First-principles data

At the r²SCAN+rVV10 level, Mg on the Hf sublattice at the 180° domain boundary on (100) in polar orthorhombic Hf0.5Zr0.5O2 (Pca2_1, No. 29) (tetragonal mode flipped across the wall, polar layers aligned, alternating cation planes along c, charge state -2, fractional position (0, 0, 0) in the non-polar parent cell, 1 defect per 51 Å² of wall) (remark: not checked against measurements; uncorrected for its images' field, which can attract the wall) shows an abs(ΔE) between the two domains of 0.008 eV. According to r²SCAN+rVV10, polar orthorhombic Pca2₁ HfO2 with Si on an Hf site paired with a vacant O site at the 180° domain wall on (010) (DW with no tetragonal-mode reversal or polar-layer shift, charge state 0, complex at (0, 0, 0) and (0.25, -0.25, 0.25) of the nonpolar parent, 3-coordinate O site, 53 Å² of DW per complex) (remark: not checked against measurements; the defect partly reverses its neighbours) has an abs(ΔE) between the two domains of 0.405 eV.